UPt [Cmcm] / BEEF-vdW / density of states within about 0.2 eV of the Fermi level: 2.102 states/eV per atom / mean Fermi velocity: 1.445 10⁵ m/s / spin polarisation near the Fermi level: 52.10 %
Ta3W2Mo2 [P-1], (010) surface, 11.9 Å film / r²SCAN+SOC / density of states within about 0.2 eV of the Fermi level: 0.707 states/eV per atom
Sc₂AsS [#166], (11-20) face, 3.7 Å film / DFT (r2SCAN) / surface energy: 1.15 J/m²
hexagonal Ga₂S₃, point defect As_Ga (site 1 of 2), 1 in 12 / hybrid DFT (HSE06) (remark: doubtful: it includes the strain energy of another functional's geometry) / substitution energy: 2.61 eV
Cd₃Hg₂ZnTe₆ (cadmium mercury zinc telluride) [#6], point defect Teᵢ (q = 0), 24-atom cell, from the pure elements / optB88-vdW (remark: doubtful: it includes the strain energy of another functional's geometry) / formation energy: 1.49 eV
Mg₂Hg₄S₂TeSe₃ [#1] / hybrid DFT (HSE06) / volume: 28.1 Å³ per atom
Cu₂GeSeTe₂ [#44], (100) face, 4.2 Å film / HSE12s / calculated smallest direct gap: 1.539 eV
Pd₂B (palladium boride) [#58] / vdW-DF-cx / density of states within about 0.4 eV of the Fermi level: 0.268 states/eV per atom
MgAlGaS₂Se₂ [#1] / hybrid DFT (HSE06) / volume: 24.0 Å³ per atom
Mg4IrPtIn2 [P-6m2], (11-20) surface, 11.5 Å film / hybrid DFT (HSE06) (remark: doubtful: it includes the strain energy of another functional's geometry) / surface energy: 1.10 J/m²
CdZn4Se4Te [Imm2] / PET-MAD-S 1.6 (machine-learned potential) / volume: 25.0 Å³ per atom
La2Pd6P [R-3m], (0001) surface, 17.0 Å film / OFR2 (remark: doubtful: it includes the strain energy of another functional's geometry) / surface energy: 1.06 J/m²
W-Rh-Ni compound WRhNi₄ [#216] / MACE-MPA-0 (machine-learned potential) / volume: 12.0 Å³ per atom
Sc₉Ga₃O₂ (scandium gallium oxide) [#164] / HSE03 / density of states within about 0.4 eV of the Fermi level: 0.761 states/eV per atom
Rb₂TcCl₂Br₄ [#139] / DFT-PBEsol / volume: 28.8 Å³ per atom
stannite Cu₂HgGeS₄, point defect Se_Cu, 1 in 8 / DFT-PBEsol / calculated gap between filled and empty levels: 0.000 eV